Simulation summary

Task: estimate the DFT (LDA) result for CaAg (space group P4/mmm) (remark: doubtful: it includes the strain energy of another functional's geometry).
Answer: alloy formation energy referenced to the Fm-3m phases of calcium and silver -322.6 meV atom⁻¹